| formula | symmetry | case | theory | calculated smallest direct gap [eV] |
|---|---|---|---|---|
| rhombohedral InO3Sb | R3m | at p = 1.5 GPa | AM05 | 3.478 |
| monoclinic HgO2Zn | C2/c | - | r2SCAN | 1.256 |